Within r²SCAN, Ga3P6N13 (space group R3m) is found to have a D_calc of 3.80 g/cc, an energy above the convex hull of competing phases of -59 meV per atom and a cohesive energy (E_coh) of 4.68 eV atom⁻¹.
Within r2SCAN+U, HgMnTe3O12 (space group P21/c) is found to have a shear modulus of 29 GPa and a Young's modulus of 75 GPa.